DFT results

- gas-phase ligand-exchange reaction of MoO$_{2}$Br$_{2}$ with SiH$_{3}$N(CH$_{3}$)$_{2}$ to form MoO$_{2}$(N(CH$_{3}$)$_{2}$)Br and SiH$_{3}$Br: ωB97X-D3(BJ) Si–Br internuclear separation for the new bond in the second-listed product 2.21 angstrom, Mayer bond order of the new Si-Br bond in the second product 1.13, net charge on Si in the second product from Hirshfeld population analysis 0.31 e
- transition state for gas-phase ligand exchange between SiBr$_{4}$ and BH$_{3}$ to give SiHBr$_{3}$ and BH$_{2}$Br, on the singlet potential energy surface: ωB97X-D3(BJ) Si-Br distance (breaking bond) 2.43 angstrom, Mayer bond order of the breaking Si–Br bond 0.70, B-H distance (breaking bond) 1.27 angstrom, Mayer bond order of the breaking B–H bond 0.54, forming Si–H bond length 1.70 angstrom, Mayer bond order of the developing silicon–hydrogen bond 0.41
- gaseous SiBr(NMe2)⁻, doublet, anion of: bromo(dimethylamido)silicon: ωB97X-D3(BJ) Si–Br interatomic distance 2.507 angstrom, Si–N interatomic distance 1.782 angstrom, Br–Si–N angle 97 degrees
- abstraction SiBr$_{4}$(g) + SiH$_{3}$(g) → SiBr$_{3}$(g) + SiH$_{3}$Br(g): ωB97X-D3(BJ) Si–Br internuclear separation for the new bond in the second-listed product 2.21 angstrom, Mayer bond order of the new Si-Br bond in the second product 1.13, net charge on Si in the second product from Hirshfeld population analysis 0.31 e
- gas-phase transition state leading from MoO$_{2}$Br$_{2}$ + Si(CH$_{3}$)(OSiH$_{3}$)$_{3}$ to MoO$_{2}$(CH$_{3}$)Br + SiBr(OSiH$_{3}$)$_{3}$, singlet path; second reactant: a molecular model of a methyl; surface modeled: a low-k organosilicate: ωB97X-V (remark: another of the model's groups binds in the highest saddle, which may lie too low) forming Si–Br bond length 2.46 angstrom, Mayer bond order of the developing silicon–bromine bond 0.70
- the first transition state in the aqueous cleavage of the Si-Br bond of SiH(SiH3)2-Br (a cluster model of silicon after a halogen's etch) by HF2⁻, 3 further explicit waters, etchant at 1 mol/L, associative path; at this point: Si-F forms and H transfer: B3LYP-D4/C-PCM d(Si–Br) for the bond to the leaving group 2.381 angstrom, magnitude of the imaginary wavenumber 72 cm-1, forming Si–F bond distance 2.359 angstrom, angle between the forming bond and the leaving-group bond 177 degrees
- gaseous SiBr(OMe), name: bromo(methoxo)silicon: ωB97X-D3(BJ) Si–Br interatomic distance 2.284 angstrom, Si–O interatomic distance 1.620 angstrom, Br–Si–O angle 103 degrees
- the gas-phase abstraction ScBr3 + SiH3 → ScBr2 + SiH3Br: ωB97X-D3(BJ) Si–Br internuclear separation for the new bond in the second-listed product 2.21 angstrom, Mayer bond order of the new Si-Br bond in the second product 1.13, net charge on Si in the second product from Hirshfeld population analysis 0.31 e
- gas-phase ligand-exchange reaction SiBr$_{4}$ + SiH$_{2}$Cl$_{2}$ → SiBr$_{3}$Cl + SiH$_{2}$BrCl: ωB97X-D3(BJ) length of the reacting Si–Br bond in the first reactant 2.18 angstrom, Si–Br Mayer bond order in the first reactant (reacting bond) 1.26, Hirshfeld stockholder charge of the first reactant's silicon atom 0.25 e, length of the reacting Si–Cl bond in the second reactant 2.04 angstrom, Mayer bond index for the Si-Cl bond that reacts in the second reactant 1.18, Hirshfeld charge on Si in the second reactant 0.35 e
- transition state for gas-phase ligand exchange between BBr$_{3}$ and SiH$_{3}$N(CH$_{3}$)$_{2}$ to give BBr$_{2}$N(CH$_{3}$)$_{2}$ and SiH$_{3}$Br, on the singlet potential energy surface: ωB97X-D3(BJ) forming Si–Br bond length 2.35 angstrom, Mayer bond order of the developing silicon–bromine bond 0.85
- the transition state of the gas-phase abstraction SiBr4 + SiH3 → SiBr3 + SiH3Br, doublet path: ωB97X-D3(BJ) Si-Br distance (breaking bond) 2.40 angstrom, Mayer bond order of the breaking Si–Br bond 0.87, forming Si–Br bond length 2.57 angstrom, Mayer bond order of the developing silicon–bromine bond 0.56
- gaseous SiBr(NMe2)⁺, doublet, cation of: bromo(dimethylamido)silicon: ωB97X-D3(BJ) Si–Br interatomic distance 2.136 angstrom, Si–N interatomic distance 1.642 angstrom, Br–Si–N angle 122 degrees
- gaseous SiBr2⁻, doublet, anion of: dibromosilylene: ωB97X-D3(BJ) central atom–ligand distance d(Si–Br) 2.378 angstrom, bromine–silicon–bromine angle 98 degrees
- transition state for gas-phase ligand exchange between MoO$_{2}$Br$_{2}$ and SiCl$_{4}$ to give MoO$_{2}$BrCl and SiBrCl$_{3}$, on the singlet potential energy surface: ωB97X-D3(BJ) forming Si–Br bond length 2.46 angstrom, Mayer bond order of the developing silicon–bromine bond 0.69
- the gas-phase silylation MoO2Br2 + Si2H6 → MoO2(SiH3)Br + SiH3Br: ωB97X-D3(BJ) Si–Br internuclear separation for the new bond in the second-listed product 2.21 angstrom, Mayer bond order of the new Si-Br bond in the second product 1.13, net charge on Si in the second product from Hirshfeld population analysis 0.31 e